Simulation summary

monoclinic HfO2 [P2_1/c, no. 14], defect pair of the O vacancy and a Ba substitutional on Hf, charge -1, spin 1/2, on the O site with 3 Hf at a mean 2.08 Å, about C1 symmetry by PBEsol on HSE06 geometries -> net spin on all the Ba atoms 0.16 electrons, net spin on all the Hf atoms 0.53 electrons, net spin on all the O atoms 0.31 electrons